First-principles data

## Cd3ZnTe4 (Pmc21), (110) surface, 8.6 Å film
DFT (PBEsol) results
ionization potential: 5.34 eV